crystal & symmetry & functional & ΔE$_f$ [eV per atom] \\
\hline
tetragonal yttrium disulfide & P4$_2$/mnm & MACE-MPA-0 (machine-learned potential) & -1.31 \\
rhombohedral platinum diselenide & R$\bar{3}$m & RPA@r²SCAN & -0.40 \\